Simulation summary

| Compound | Symmetry | Case | Functional | Remark | Result |
|---|---|---|---|---|---|
| 4H-SiC | P63mc | Re on Si's site, in its lowest form at each charge | r2SCAN meta-GGA | not checked against measurements | P_min (q = -1, EF at VBM), lowest principal value of the elastic dipole tensor Pij (P > 0 for expansion) 9.5 eV; intermediate principal value of the force dipole tensor (elastic dipole, positive for dilation of the crystal) in the -1 charge state, EF at the valence band top 9.5 eV; largest principal elastic dipole component, q = -1, Fermi level referenced to and set at the VBM (positive sign for lattice dilation) 12.2 eV |
| InGaZnO4 glass | - | reaction Ga-O + CH3OH → Ga-OCH3 + H-O of one molecule with one Ga-O bond, at one 1.91 Å bond of the attacked GaO5 unit, selected for low transition-state energy, the leaving O bound to 2 Ga and 1 In at 104° and 105° from the bond | transition-state theory on r2SCAN+rVV10 | not checked against measurements; a learned potential made the glass; other bonds change too; the search is unsure in glasses with a metal; includes the molecule's move from another atom, where it may react more easily; rough, as the saddle's unstable mode wasn't resolved; no tunnelling or back reaction | log₁₀ k (k in s⁻¹, from the reactant complex, 400 °C) 11.7; log₁₀ k (k in s⁻¹, from the reactant complex, 900 °C) 12.2 |
| amorphous multicomponent oxide with In, Ga and Zn cations in a mole ratio of 5:1:6 | - | O atom (bonded to 1 In, 1 Ga and 2 Zn; 3.44 Å from the defect) at interstitial H (charge +1; as a hydroxyl; nearest metals In at 2.6 Å, Zn at 2.7 Å, In at 2.8 Å, In at 2.8 Å and Ga at 2.9 Å) | r2SCAN meta-GGA | such values missed their lab check; a learned potential made the glass | electric quadrupole coupling constant C_Q of the O-17 nucleus -1.69 MHz; quadrupole asymmetry parameter η 0.62 |
| hexagonal gallium mononitride | - | Fe interstitial defect, charge state +1, 3 unpaired electrons | r2SCAN + T-matrix | not checked against measurements; the defect's scattering is probably a little low; a charged defect's resonance can depend on the cell's size; leaves out scattering by the defect's spin or reorientation | lowest resonance frequency of phonon scattering from scattering phase shifts, sharp and broad resonances alike 3.6 THz |
| adsorbate-free Ni(111) surface | - | ordered monolayer of the carboxylic acid C12H24O3 (R-COOH → RCOO* + ½ H2, R = 11-hydroxyundecyl), molecules packed at 4.81 per nm², 1 to a cell | r2SCAN+rVV10 on rev-vdW-DF2 geometries | not checked against measurements | energy change per molecule on reaction of the gas with the uncoated surface (negative if energy is released) -2.13 eV; Φ_bare 5.02 eV |
| gaseous NEtMe2 | - | name: ethyldimethylamine | binary-encounter-Bethe (BEB) theory on G0W0 levels//ωB97X-D3(BJ) | this method missed its lab check | maximum total electron-impact ionization cross section 14.6 Å² |
| amorphous Ga-Zn oxide (Ga:Zn = 1:1) | - | O atom (bonded to 1 Ga and 3 Zn; 3.15 Å from the defect) at interstitial H (charge +1; as a hydroxyl; nearest metals Zn at 2.3 Å, Zn at 2.3 Å, Ga at 2.4 Å, Zn at 2.5 Å and Ga at 3.0 Å) | LAK on r2SCAN geometries | such values missed their lab check; a learned potential made the glass | electric quadrupole coupling constant C_Q of the O-17 nucleus 2.59 MHz |
| adsorbate-free InAs(110) | - | band of the antisymmetric Mo-O stretch of O bonded to In and Mo (one mode per cell) at the reacting site after the step MoO2Cl2 → MoO2Cl* + Cl*, simulation cell of 1.6 nm² | DFT (PBEsol) | not checked against measurements; the product may have lower forms | IR intensity per cell with the field normal to the surface 0.0 km/mol |
| C-type yttrium sesquioxide | - | Ca on the Y site adjacent to Si on the Y site, minimum-energy configuration at every charge state | HSE06 hybrid DFT | not checked against measurements | lowest eigenvalue of the elastic dipole tensor in charge state 0 (positive for lattice expansion) -11.8 eV; intermediate principal elastic dipole component, charge 0 (sign convention: positive = expansive) -8.7 eV; maximum eigenvalue of the elastic dipole tensor Pij for q = 0 (positive = expansive) -6.2 eV |
| Zr_1 on Mg(0001) | - | - | r2SCAN+rVV10 | this method missed its lab check on metal adatoms | adsorption energy relative to the free atom (negative = bound) -2.674 eV |
| (0001) face of low quartz (α-SiO2), terminated by geminal silanols at 9.7 per nm² | - | C atom (in C2H6Al; bonded to 3 H and Al; one of 2 alike) of the adsorbed product of the step O-H* + AlMe3 → O-AlMe2* + CH4, surface coverage 0.70 nm⁻² | r2SCAN ΔSCF on r2SCAN+rVV10 geometries | not checked against measurements; the product may have lower forms | ΔBE(C 1s) vs. C bonded to 3 H and Al in AlMe3(g) -0.85 eV; initial-state contribution to ΔEB(C 1s), referenced to the C site with one Al and 3 H neighbors in Al(CH3)3(g) -0.17 eV; screening (final-state) component of the C 1s XPS shift relative to C bonded to 3 H and Al in free Al(CH3)3 molecules -0.68 eV |
| amorphous ternary oxide containing indium and zinc in a mole ratio of 5 to 1 | - | O atom (bonded to 3 In; 3.62 Å from the defect) at an O vacancy (charge 0; the missing O was bonded to 4 In; nearest metals In at 1.9 Å, In at 2.3 Å, In at 2.5 Å, In at 2.7 Å and Zn at 3.1 Å) | LAK on r2SCAN geometries | such values missed their lab check; a learned potential made the glass; it may ionize in a larger cell | electric quadrupole coupling constant C_Q of the O-17 nucleus 4.57 MHz |
| bare molybdenum (110) substrate | - | band of the C-H stretch of CH3 bonded to N (the higher in wavenumber of 2 such; 2 modes per cell) at the reacting site before the step NMe2* → MeN=CH2* + H* (earlier: NMe2 is adsorbed alone), simulation cell of 1.1 nm² | r2SCAN+rVV10 | such values missed their lab check in r2SCAN+rVV10 | intensity-weighted band centre (harmonic) 2980 cm⁻¹; band position with Morse anharmonic correction 2827 cm⁻¹; harmonic frequency with H replaced by D 2186 cm⁻¹ |
| Ga2O3 in the amorphous phase | - | nearest metal to an H on metal at an O vacancy holding two H (charge +2) | LAK ΔSCF on r2SCAN geometries | not checked against measurements; a learned potential made the glass | 1σ spread of the Ga 2p core-level binding-energy shift over 8 sites where that atom is Ga 0.36 eV |
| Al2Se3 monolayer in the α-In2Se3 structural family | - | homogeneous switching at fixed lattice constants, s = 0 with the fourfold metal on the lower side and the sixfold on the upper, s the path length over all atoms | r2SCAN+rVV10 | not checked against measurements | energy change from the starting configuration at s = 2.14 Å 144.0 meV per 5-atom cell; energy change from the starting configuration at s = 2.36 Å 144.9 meV per 5-atom cell |
| amorphous ternary oxide containing indium and gallium in a mole ratio of 2 to 1 | - | O atom (bonded to 4 In; 3.07 Å from the defect) at interstitial H (charge -1; as H on metal; nearest metals In at 2.0 Å, In at 2.0 Å, Ga at 3.0 Å, Ga at 3.2 Å and In at 3.5 Å) | HSE06 on r2SCAN geometries | such values missed their lab check; a learned potential made the glass; usually not the lowest form at this charge; includes a lasting rearrangement of the glass | electric quadrupole coupling constant C_Q of the O-17 nucleus 2.01 MHz |
| clean rutile GeO2 (110) surface | - | ordered monolayer of the thiol C6H6S (R-SH → RS* + H*, R = phenyl, H* on a surface anion), molecules packed at 4.2 per nm², 3 to a cell | optB88-vdW on rev-vdW-DF2 geometries | this kind of calculation missed its lab check; sensitive to the slab's thickness; such changes were mostly too negative; not every molecule is bonded to the surface; protons moved, so the layer isn't quite the equation's product | surface-dipole contribution to the work function change on coating (vacuum-level step, no band bending) -1.50 eV |
| gas-phase dissociation MoCpF2 → MoCpF + F | - | - | CCSD(T)//ωB97X-D3(BJ) | not checked against measurements; a ground state's spin is unsure | bond dissociation energy (BDE) at 0 K 4.75 eV |
| Ti/W(110), single adatom at a close-packed step | - | - | transition-state theory on PBEsol with r2SCAN+rVV10's prefactor | the same calculation in r2SCAN+rVV10 missed its lab check on barriers | hopping rate per path along the step edge, at its foot, at 25 °C 400 s⁻¹; hopping rate per path along the step edge, at its foot, at 100 °C 40000 s⁻¹; hopping rate per path along the step edge, at its foot, at 250 °C 7.4e+06 s⁻¹; hopping rate per path along the step edge, at its foot, at 400 °C 1.3e+08 s⁻¹ |
| β-Si3N4(0001) with surface group densities of 6.0 nm⁻² for OH and 6.0 nm⁻² for NH | - | etch step (*N)2(*NH)SiF + HF(g) → (*N)(*NH)SiF2 + *NH (HF breaking the Si-N back bond (to *N), with a neighbouring group of the surface as the proton's relay), in-plane cell area of 1.50 nm² | HSE06-D3(BJ)//r2SCAN+rVV10 with a ωB97M-V cluster correction | not checked against measurements; the surface is metastable, as it has a lower form | energy change on adsorption of the intact reactant (negative if bound) -0.54 eV; energy of reaction (infinitely separated reactants to product) 0.21 eV |
| amorphous ternary oxide containing indium and gallium in a mole ratio of 1 to 5 | - | Ga atom (with a share of the trapped electrons; neighbours O at 1.89, 1.90 and 1.92 Å; nearest metal In at 2.66 Å; 1.52 Å from the defect) at an O vacancy (charge 0; the missing O was bonded to 1 In and 2 Ga; nearest metals Ga at 1.5 Å, In at 1.8 Å, Ga at 2.3 Å, Ga at 3.2 Å and Ga at 3.4 Å) | r2SCAN meta-GGA | not checked against measurements; a learned potential made the glass; with the core hole its sign may differ | initial-state ΔBE(Ga 1s) vs. the Ga mean in the defect-free film 0.20 eV; initial-state gallium 1s core-electron binding energy minus that of the same atom without the defect 0.15 eV |
| bare Ru(10-10) | - | ordered monolayer of the carboxylic acid C13H26O2 (R-COOH → RCOO* + ½ H2, R = dodecyl), 4.36 molecules per nm², 1 per cell | rev-vdW-DF2 | this kind of calculation missed its lab check; such changes were mostly too negative | work function shift relative to the uncoated surface -1.41 eV |
| Si2N2O | Cmc21 | F on O's site next to N on O's site, charge +1, spin 1/2, about Cs symmetry, nucleus: O with 2 Si at 1.62 to 1.63 Å, 5.18 Å from the atom with the most spin, mean of 2 alike | HSE06 hybrid DFT | - | ¹⁷O isotropic hyperfine coupling constant -2.18 MHz; anisotropic part b of the ¹⁷O hyperfine interaction (A∥ = a_iso + 2b) -0.39 MHz; ¹⁷O quadrupolar coupling constant CQ -5.25 MHz; η 0.10; site spin magnetisation (Voronoi-cell integration) 0.002 electrons; Np↑ − Np↓ in the atom's PAW sphere 0.002 electrons |
| monoclinic hafnium(IV) oxide | P2_1/c | C on the O site adjacent to La on the Hf site, O site with Hf coordination number 4 and average bond distance 2.20 Å, supercell moment 1 μB for charge 0, 0 μB for charge -1 | r2SCAN meta-GGA | such energies were too low in their lab check | vertical emission energy for radiative electron capture at charge state 0 1.03 eV; vertical photoionization energy for electron emission from charge state -1 3.17 eV |
| zinc-blende gallium monoarsenide | - | N on the As site adjacent to S on the As site, charge 0, spin 1/2, about Cs symmetry, nucleus: S with 4 Ga at 2.42 to 2.72 Å, part of the defect, 2.72 Å from the atom with the most spin | HSE06 hybrid DFT | this charge is never the stable one; probably depends on the cell's size | quadrupole coupling constant (QCC) eQV_zz/h for sulfur-33 8.09 MHz; η 0.10; site spin magnetisation (Voronoi-cell integration) 0.054 electrons; atomic s spin population ρs (PAW sphere) 0.014 electrons; Np↑ − Np↓ in the atom's PAW sphere 0.014 electrons; d-orbital spin population in the atom's PAW sphere 0.003 electrons |
| Si–Ge oxidation by HO2⁻(aq) in SiGe modeled as the SiH2(GeH3)-GeH3 cluster | - | microsolvated by 4 additional H2O, c(etchant) = 1 mol/L, oxidation in multiple steps | ωB97M-V/SMD//B3LYP-D4 | this method missed its lab check; ωB97M-V's barriers for Ge and SiGe are far above those from measured etch rates | activation free energy at 25 °C (largest rise from the reactants or any earlier minimum) 50.1 kJ/mol; common logarithm of the transition-state theory (TST) rate per bond per second in 1 molar etchant at 25 °C 4.0; dilute-limit log k at 25 °C (k = second-order Eyring rate constant per bond in M⁻¹ s⁻¹) 4.0 |
| RuCl4 adsorbed on Ru/Si-terminated CsCl-type RuSi(110) precovered with 4.1 N(CH3)2 per nm² | - | A = 0.97 nm² | RPBE//rev-vdW-DF2 | the same calculation in rev-vdW-DF2 missed its lab check on clean surfaces; the surface itself rearranges; the layer rearranges into a higher form than its reference, and a lower one may exist; an adsorbed state may be short-lived | binding energy to the surface (negative if bound) 1.58 eV; change in adsorption energy relative to the clean surface (positive = weaker binding) 3.92 eV |
| hafnium zirconate | Pc | Sc on the Hf site adjacent to a H interstitial defect, polar orthorhombic phase, Hf and Zr in alternate (001) planes, charge +1, spin 1/2, about C1 symmetry, nucleus: Zr with 7 O at 2.02 to 2.28 Å, 2.28 Å from the atom with the most spin | PBEsol on HSE06 geometries | - | ⁹¹Zr quadrupole coupling constant CQ -30.7 MHz; site spin magnetisation (Voronoi-cell integration) -0.007 electrons |
| amorphous Ga-Zn oxide (Ga:Zn = 1:5) | - | O atom (bonded to 4 Zn; 2.62 Å from the defect) at interstitial H (charge -1; as H on metal; nearest metals Zn at 1.6 Å, Zn at 1.7 Å, Zn at 3.1 Å, Zn at 3.5 Å and Ga at 3.5 Å) | LAK on r2SCAN geometries | such values missed their lab check; a learned potential made the glass; usually not the lowest form at this charge; includes a lasting rearrangement of the glass | electric quadrupole coupling constant C_Q of the O-17 nucleus 2.26 MHz |
| gas-phase oxidative addition Ir(EtCp)(CO) + CH4 → IrH(EtCp)(CH3)(CO) | - | - | r2SCAN-D4//ωB97X-D3(BJ) | the same calculation in ωB97M-V missed its lab check on activation energies; strong spin-orbit coupling is left out | enthalpic barrier at 298 K from infinitely separated reactants along the triplet reaction path 126.3 kJ/mol |
| clean Si0.75Ge0.25(001)-(2×1) strained to Si (−1.0%) | - | reaction Pb (adatom) + Si (top layer) → Pb (top layer) + Si (adatom) (an adatom's exchange into the top layer), surface supercell of 2.36 nm² | transition-state theory on rev-vdW-DF2//r2SCAN+rVV10 | not checked against measurements; a structure isn't fully relaxed; one random arrangement of the alloy | log10 of the rate constant in s⁻¹ at 400 °C 3.3; log10 of the rate constant in s⁻¹ at 600 °C 5.5; log10 of the rate constant in s⁻¹ at 800 °C 6.9; log10 of the rate constant in s⁻¹ at 1000 °C 7.9 |
| shorted FeCAP made of (001)-oriented Pca21 Hf0.5Zr0.5O2 and (111)-oriented, titanium-terminated TiN electrodes | - | 8 cation planes thick, ordered alloy, rock-salt TiN strained to fit the film, abrupt single-domain model, polarization counted from cubic fluorite, with Al in place of the metal of the electrode's first plane at its top interface | PBEsol with a finer k-mesh on r2SCAN+rVV10 geometries | not checked against measurements | energy difference between polarization states (up minus down) 0.20 J/m^2 |